Computed values

Crystal	Case	Functional	Remark	Result
amorphous phase of In-Ga-Zn-O with 2:1:2 cation stoichiometry	Zn atom (bonded to 4 O; 2.44 Å from the defect) at interstitial H (charge +1; as a hydroxyl; nearest metals Ga at 2.4 Å, Zn at 2.4 Å, Ga at 2.9 Å, Zn at 3.0 Å and In at 3.3 Å)	HSE06 on r2SCAN geometries	such values missed their lab check; a learned potential made the glass	electric quadrupole interaction constant C_Q(⁶⁷Zn) -18.8 MHz
amorphous phase of In-Ga-Zn-O with 3:1:1 cation stoichiometry	Zn atom (bonded to 5 O at 1.95 to 2.22 Å), melt-quench model no. 7, without defects	HSE06 on r2SCAN geometries	such values missed their lab check; a learned potential made the glass; the sign means little, as η is near 1	electric quadrupole interaction constant C_Q(⁶⁷Zn) -17.5 MHz
amorphous phase of In-Ga-Zn-O with 1:3:2 cation stoichiometry	Zn atom (bonded to 4 O; 2.82 Å from the defect) at interstitial H (charge -1; as a hydroxyl; nearest metals Ga at 2.3 Å, Zn at 2.4 Å, Zn at 2.7 Å, In at 2.8 Å and Ga at 2.8 Å)	LAK on r2SCAN geometries	such values missed their lab check; a learned potential made the glass; metals trap two of the electrons, and in HSE06 such forms are almost never as stable as charge +1; includes a lasting rearrangement of the glass	electric quadrupole interaction constant C_Q(⁶⁷Zn) -21.1 MHz
amorphous InGaZnO4	Zn atom (neighbours O at 1.94 and 2.01 Å; H at 1.61 Å; nearest metal Ga at 2.76 Å; 1.61 Å from the defect) at an O vacancy with one H 2.2 Å away (charge -1; as H on metal; the missing O was bonded to 1 Ga and 2 Zn; the metals nearest to the vacant site are Zn at 1.6 Å, Ga at 1.7 Å, Zn at 1.7 Å, Zn at 2.7 Å and Zn at 3.3 Å)	HSE06 on r2SCAN geometries	such values missed their lab check; a learned potential made the glass; it may ionize in a larger cell; metals trap two of the electrons, and in HSE06 such forms are almost never as stable as charge +1	electric quadrupole interaction constant C_Q(⁶⁷Zn) 23.4 MHz; EFG asymmetry parameter η 0.81
a-GaZnO (Ga:Zn = 1:1)	Zn atom (bonded to 4 O; 3.59 Å from the defect) at an O vacancy holding one H (charge -1; as H on metal; the missing O was bonded to 2 Ga and 1 Zn; nearest metals Zn at 1.7 Å, Ga at 1.7 Å, Ga at 2.1 Å, Zn at 3.4 Å and Ga at 3.5 Å)	LAK on r2SCAN geometries	such values missed their lab check; a learned potential made the glass; metals trap two of the electrons	electric quadrupole interaction constant C_Q(⁶⁷Zn) 34.2 MHz
amorphous phase of In-Ga-Zn-O with 2:3:1 cation stoichiometry	Zn atom (bonded to 4 O; 2.56 Å from the defect) at interstitial H (charge -1; as H on metal; nearest metals Ga at 1.9 Å, Ga at 2.0 Å, In at 2.0 Å, Zn at 2.6 Å and In at 3.3 Å)	LAK on r2SCAN geometries	such values missed their lab check; a learned potential made the glass; usually not the lowest form at this charge	electric quadrupole interaction constant C_Q(⁶⁷Zn) 23.6 MHz
a-InZnO (In:Zn = 1:5)	Zn atom (bonded to 4 O; 3.79 Å from the defect) at interstitial H (charge -1; as a hydroxyl; nearest metals Zn at 2.0 Å, Zn at 2.3 Å, Zn at 2.5 Å, Zn at 2.5 Å and Zn at 2.8 Å)	DFT-r2SCAN	such values missed their lab check; a learned potential made the glass; it may ionize in a larger cell; metals trap two of the electrons, and in HSE06 such forms are almost never as stable as charge +1	electric quadrupole interaction constant C_Q(⁶⁷Zn) 23.9 MHz; EFG asymmetry parameter η 0.66
amorphous phase of In-Ga-Zn-O with 1:3:6 cation stoichiometry	Zn atom (bonded to 4 O at 1.95 to 1.98 Å), melt-quench model no. 5, without defects	DFT-r2SCAN	such values missed their lab check; a learned potential made the glass	electric quadrupole interaction constant C_Q(⁶⁷Zn) 10.8 MHz; EFG asymmetry parameter η 0.84
amorphous In-Zn oxide (In:Zn = 5:1)	Zn atom (neighbours O at 1.96, 1.96, 1.96 and 2.03 Å; nearest metal In at 3.07 Å; 2.4 Å from the defect) at interstitial H (charge +1; as a hydroxyl; nearest metals Zn at 2.4 Å, In at 2.6 Å, In at 2.7 Å, In at 2.8 Å and Zn at 2.8 Å)	HSE06 on r2SCAN geometries	such values missed their lab check; a learned potential made the glass	electric quadrupole interaction constant C_Q(⁶⁷Zn) 17.5 MHz; EFG asymmetry parameter η 0.22
a-GaZnO (Ga:Zn = 2:1)	Zn atom (neighbours O at 1.93, 1.93, 2.05 and 2.25 Å; nearest metal Ga at 3.03 Å; 3.75 Å from the defect) at interstitial H (charge +1; as a hydroxyl; nearest metals Ga at 2.5 Å, Ga at 2.6 Å, Ga at 2.7 Å, Zn at 2.9 Å and Ga at 2.9 Å)	LAK on r2SCAN geometries	such values missed their lab check; a learned potential made the glass; includes a lasting rearrangement of the glass; the sign means little, as η is near 1	electric quadrupole interaction constant C_Q(⁶⁷Zn) 29.6 MHz; EFG asymmetry parameter η 1
amorphous phase of In-Ga-Zn-O with 1:2:1 cation stoichiometry	Zn atom (bonded to 4 O; 3.43 Å from the defect) at interstitial H (charge -1; as a hydroxyl; nearest metals In at 2.5 Å, Zn at 2.6 Å, In at 2.7 Å, In at 2.7 Å and Zn at 2.8 Å)	LAK on r2SCAN geometries	such values missed their lab check; a learned potential made the glass; it may ionize in a larger cell; metals trap two of the electrons, and in HSE06 such forms are almost never as stable as charge +1; includes a lasting rearrangement of the glass	electric quadrupole interaction constant C_Q(⁶⁷Zn) 36.9 MHz
amorphous phase of In-Ga-Zn-O with 1:1:4 cation stoichiometry	Zn atom (bonded to 5 O; to 4 O without the defect; 2.46 Å from the defect) at interstitial H (charge -1; as a hydroxyl; nearest metals Zn at 2.5 Å, Zn at 2.5 Å, In at 2.7 Å, Zn at 2.7 Å and Zn at 2.8 Å)	LAK on r2SCAN geometries	such values missed their lab check; a learned potential made the glass; metals trap two of the electrons, and in HSE06 such forms are almost never as stable as charge +1; includes a lasting rearrangement of the glass	electric quadrupole interaction constant C_Q(⁶⁷Zn) 5.5 MHz
a-GaZnO (Ga:Zn = 5:1)	Zn atom (bonded to 4 O; 3.48 Å from the defect) at an O vacancy (charge 0; the missing O was bonded to 2 Ga and 1 Zn; nearest metals Ga at 1.3 Å, Zn at 1.8 Å, Ga at 2.4 Å, Ga at 2.9 Å and Zn at 3.5 Å)	DFT-r2SCAN	such values missed their lab check; a learned potential made the glass	electric quadrupole interaction constant C_Q(⁶⁷Zn) 16.4 MHz; EFG asymmetry parameter η 0.76
a-GaZnO (Ga:Zn = 1:2)	Zn atom (with a share of the trapped electrons; neighbours O at 2.05, 2.07 and 2.12 Å; nearest metal Zn at 2.38 Å; 1.41 Å from the defect) at an O vacancy with one H 4.0 Å away (charge -1; as H on metal; the missing O was bonded to 1 Ga and 2 Zn; the metals nearest to the vacant site are Zn at 1.4 Å, Zn at 1.7 Å, Ga at 2.1 Å, Ga at 3.1 Å and Zn at 3.2 Å)	LAK on r2SCAN geometries	such values missed their lab check; a learned potential made the glass; metals trap two of the electrons, and in HSE06 such forms are almost never as stable as charge +1	electric quadrupole interaction constant C_Q(⁶⁷Zn) 14.9 MHz; EFG asymmetry parameter η 0.36
amorphous phase of In-Ga-Zn-O with 2:1:3 cation stoichiometry	Zn atom (bonded to 3 O and 1 H; to 4 O without the defect; 1.80 Å from the defect) at an O vacancy holding one H (charge -1; as H on metal; the missing O was bonded to 2 In and 2 Zn; nearest metals Zn at 1.8 Å, Zn at 1.9 Å, In at 2.4 Å, In at 3.1 Å and Zn at 3.5 Å)	LAK on r2SCAN geometries	such values missed their lab check; a learned potential made the glass; the structure isn't a minimum in HSE06; it may ionize in a larger cell; metals trap two of the electrons, and in HSE06 such forms are almost never as stable as charge +1	electric quadrupole interaction constant C_Q(⁶⁷Zn) 21.4 MHz
a-GaZnO (Ga:Zn = 1:5)	Zn atom (bonded to 4 O at 1.89 to 1.99 Å), melt-quench model no. 4, without defects	DFT-r2SCAN	such values missed their lab check; a learned potential made the glass; the sign means little, as η is near 1	electric quadrupole interaction constant C_Q(⁶⁷Zn) -17.1 MHz; EFG asymmetry parameter η 0.94
a-InZnO (In:Zn = 1:2)	Zn atom (bonded to 4 O; to 5 O without the defect; 3.53 Å from the defect) at interstitial H (charge -1; as a hydroxyl; nearest metals Zn at 2.7 Å, In at 2.7 Å, Zn at 2.8 Å, Zn at 3.1 Å and Zn at 3.1 Å)	DFT-r2SCAN	such values missed their lab check; a learned potential made the glass; it may ionize in a larger cell; metals trap two of the electrons, and in HSE06 such forms are almost never as stable as charge +1; includes a lasting rearrangement of the glass	electric quadrupole interaction constant C_Q(⁶⁷Zn) -9.5 MHz; EFG asymmetry parameter η 0.17
amorphous phase of In-Ga-Zn-O with 5:1:6 cation stoichiometry	Zn atom (bonded to 5 O at 1.98 to 2.16 Å), melt-quench model no. 7, without defects	DFT-r2SCAN	such values missed their lab check; a learned potential made the glass	electric quadrupole interaction constant C_Q(⁶⁷Zn) 19.5 MHz; EFG asymmetry parameter η 0.68
a-InZnO (In:Zn = 1:3)	Zn atom (with a share of the trapped electrons; neighbours O at 1.96 and 1.98 Å; nearest metal Zn at 2.53 Å; 1.5 Å from the defect) at an O vacancy (charge 0; the missing O was bonded to 4 Zn; nearest metals Zn at 1.2 Å, Zn at 1.5 Å, Zn at 2.6 Å, Zn at 3.0 Å and Zn at 3.0 Å)	HSE06 on r2SCAN geometries	such values missed their lab check; a learned potential made the glass; it may ionize in a larger cell; includes a lasting rearrangement of the glass	electric quadrupole interaction constant C_Q(⁶⁷Zn) 40.9 MHz; EFG asymmetry parameter η 0.31
amorphous In-Ga-Zn oxide (In:Ga:Zn = 1:4:1)	Zn atom (bonded to 5 O; to 4 O without the defect; 2.61 Å from the defect) at an O vacancy (charge +2; the missing O was bonded to 1 Ga and 2 Zn; nearest metals Ga at 2.2 Å, Zn at 2.4 Å, Zn at 2.6 Å, Ga at 3.2 Å and Ga at 3.5 Å)	DFT-r2SCAN	such values missed their lab check; a learned potential made the glass; includes a lasting rearrangement of the glass	electric quadrupole interaction constant C_Q(⁶⁷Zn) -32.9 MHz; EFG asymmetry parameter η 0.63
amorphous phase of In-Ga-Zn-O with 1:1:2 cation stoichiometry	Zn atom (bonded to 3 O and 1 H; to 4 O without the defect; 1.89 Å from the defect) at an O vacancy holding one H (charge +1; as H on metal; the missing O was bonded to 1 In, 1 Ga and 2 Zn; nearest metals Ga at 1.8 Å, Zn at 2.2 Å, In at 2.5 Å, Zn at 2.9 Å and Ga at 3.2 Å)	HSE06 on r2SCAN geometries	such values missed their lab check; a learned potential made the glass	electric quadrupole interaction constant C_Q(⁶⁷Zn) 32.0 MHz
amorphous phase of In-Ga-Zn-O with 10:1:1 cation stoichiometry	Zn atom (bonded to 4 O; 3.68 Å from the defect) at an O vacancy (charge 0; the missing O was bonded to 3 In and 1 Zn; nearest metals In at 2.1 Å, In at 2.1 Å, Zn at 2.6 Å, In at 2.9 Å and Zn at 3.7 Å)	LAK on r2SCAN geometries	such values missed their lab check; a learned potential made the glass	electric quadrupole interaction constant C_Q(⁶⁷Zn) 22.6 MHz
amorphous phase of In-Ga-Zn-O with 5:1:3 cation stoichiometry	Zn atom (bonded to 4 O at 1.90 to 2.09 Å), melt-quench model no. 6, without defects	HSE06 on r2SCAN geometries	such values missed their lab check; a learned potential made the glass	electric quadrupole interaction constant C_Q(⁶⁷Zn) 27.9 MHz
a-InZnO (In:Zn = 1:1)	Zn atom (bonded to 4 O; 3.33 Å from the defect) at an O vacancy (charge 0; the missing O was bonded to 1 In and 3 Zn; nearest metals In at 1.5 Å, Zn at 1.9 Å, Zn at 2.2 Å, Zn at 2.9 Å and Zn at 3.3 Å)	LAK on r2SCAN geometries	such values missed their lab check; a learned potential made the glass	electric quadrupole interaction constant C_Q(⁶⁷Zn) 17.9 MHz